Crystal	Theory	Remark	Electronic reaction energy [eV]	Reaction free energy with each gas at 1 bar (200 °C) [eV]	Reaction free energy with each gas at 1 bar (300 °C) [eV]	Reaction free energy with each gas at 1 bar (400 °C) [eV]
reaction Rh(CH2CHCHCH2)Cp(g) + 1/2 CH3OH(g) → Rh(s) + CH2CHCHCH2(g) + 1/2 HCHO(g) + 5/2 C2H2(g) + 1/2 H2(g)	RPBE//rev-vdW-DF2	this method missed its lab check, putting depositions too far uphill	5.17	2.40	1.89	1.39
reaction Mo((CH3)3CN)2(N(CH3)2)2(g) + 2 SiH3N(CH3)2(g) → MoSi2(s) + 2 CH3C(CH2)CH3(g) + 4 CH3NCH2(g) + 6 H2(g) + N2(g)	RPBE//rev-vdW-DF2	this method missed its lab check, putting depositions too far uphill	3.59	-4.09	-5.44	-6.80
reaction 12 Al3Ti(s) + Al(CH3CH(CH2)CH3)3(g) → 12 TiC(s) + 37 Al(s) + 27/2 H2(g)	r2SCAN+rVV10//rev-vdW-DF2	this method missed its lab check, putting depositions too far uphill	1.78	-8.93	-10.51	-12.11
reaction Ni(PF3)4(g) + SiCl4(g) + 2 H2(g) → NiSi(s) + 4 PF3(g) + 4 HCl(g)	r2SCAN+rVV10//rev-vdW-DF2	this method missed its lab check, putting depositions too far uphill	4.82	1.52	0.89	0.27
reaction Mo(N(CH3)2)4(g) + 2 CH3CH(CH3)OH(g) → Mo(s) + 2 CH3C(CH3)O(g) + 4 HN(CH3)2(g)	rev-vdW-DF2	this method missed its lab check, putting depositions too far uphill	-0.17	-2.67	-3.16	-3.65
reaction of gaseous IrF6 with 8 Al(CH3)2Cl(g) to give solid IrAl, 4 Al(CH3)Cl2(g), 3 Al(CH3)F2(g) and 9 CH3(g)	r2SCAN+rVV10//rev-vdW-DF2	this method missed its lab check, putting depositions too far uphill	-0.89	-6.17	-7.10	-8.02
reaction 5/2 [Al(N(CH3)2)3]2(g) + [NiCl2]2(g) → Ni2Al3(s) + 2 Al(N(CH3)2)Cl2(g) + 13/2 HN(CH3)2(g) + 13/2 CH3NCH2(g)	optB88-vdW//rev-vdW-DF2	this method missed its lab check, putting depositions too far uphill	7.57	-2.33	-4.23	-6.11
the reaction IrH(PF3)4(g) + 1/3 Si3H8(g) → IrSi(s) + 4 PF3(g) + 11/6 H2(g)	RPBE//rev-vdW-DF2	this method missed its lab check, putting depositions too far uphill	0.33	-3.06	-3.69	-4.32